crystal; space group; case; method; remark; net magnetic moment μ [μ_B/atom]; experiment
FeCu3; P4/mmm; -; GGA-PBEsol; -; 0.0; -
SrPdNi4; P-6m2; -; optB86b-vdW; -; 0.3; -
Pt7Ni; Fm-3m; +2% biaxial strain in the (001) plane; DFT-LDA; doubtful; 0.2; -
triiron silicide (Fe3Si); I4/mmm; -; HSE12s; doubtful: it relaxed to a cell whose proportions differ from the given one's by over 8%; 2.2; Fe3Si (D0_3 (AlFe3 type), Fm-3m): saturation moment per atom 1.21 μB (6.5 K)
Hf2FeCu; Fm-3m; -; HSE; -; 0.1; -
Zr2CrAu; Fm-3m; cell parameters taken from Zr2MoAu; HSE; -; 0.7; -
Co4CuAgAl2; Cmmm; -; WC; -; 0.5; -
Sr3NiO4; R-3c; -; HSE; -; 0.2; -
CrFeF6; R-3; -; PBEsol+U; not the ground state; 1.0; -
Fe2PdPt; I-4m2; -; r²SCAN; -; 1.8; -
Ba2IrZnO6; Fm-3m; at 6 GPa; HSE; not the ground state; 0.3; -
MnFe2Co3; P4/mmm; (110) in-plane biaxial strain of +2.4%; GGA-PBEsol; -; 2.3; -